Task: estimate the HSE06 hybrid DFT result for Zr4Zn2In5 (space group #10).
Answer: bulk modulus 97 GPa

Task: estimate the r2SCAN meta-GGA result for HfCuGa (space group #189).
Answer: computed energy gap 0.00 eV

Task: estimate the HSE06 hybrid DFT result for Ag2PbBr4 (space group #12).
Answer: computed energy gap 3.51 eV

Q: What does DFT (PBEsol) give for Gd substituting for Nb (8-fold site) in Nb5Si3 (space group P63/mcm) (1 in 20)?
A: The a is 7.544 Å, the unit-cell edge length c is 5.260 Å, the mean dopant-site bond length (CN = 8) is 2.733 Å and the relative change in mean atomic volume is 1.665 %.

Q: What does GW (G0W0 from r2SCAN) give for ferroelectric orthorhombic hafnium oxide?
A: The computed widest band gap in the vicinity of the Fermi level is 6.220 eV and the computed HOMO-LUMO energy gap ΔE_HL is 6.220 eV.
In the lab, HfO2 (phase not stated) shows a band gap of 5.5 eV (approximate).

Task: estimate the r2SCAN+rVV10 result for a neutral vacant Al site (VAl) (site 3 of 3) in TiRh6Al5 (space group #65) (36-atom simulation cell, with respect to the elemental phases) (remark: doubtful: it includes the strain energy of another functional's geometry).
Answer: formation enthalpy 2.17 eV

Task: estimate the r2SCAN meta-GGA result for a Te-for-Br substitution (TeBr) (next to 2 K, 3 Rb and 1 Tl) in Rb2KTlBr4 (space group #10) (1 in every 16 substituted).
Answer: a 8.313 Å, b 4.827 Å, unit-cell edge length c 8.307 Å, mean dopant-site bond length (CN = 6) 3.479 Å and relative change in mean atomic volume 0.805 %

Task: estimate the HSE06 hybrid DFT result for a (0001) film of Zr2CuZn6 (about 11 Å thick (on the ordered crystal's own axes), with Hg for the outermost Zn).
Answer: vacuum work function 4.51 eV